First-principles data

We ran PBE on SiGe [Imm2] and found that its theoretical energy gap is 0.5 eV. As measured, Si0.5Ge0.5 (alloy, amorphous) has an optical gap of 1.43 eV (film, hydrogenated a-Si,Ge:H, about 50 at.% Ge, magnetron sputtered, Tauc plot).
We ran BLYP on neutral Ta on the W site in cubic TaW [Pm-3m, no. 221] (cell size N_atoms = 32) and found that its mean density of states in a window of roughly ±0.4 eV centred on E_F is 0.746 states/eV per atom.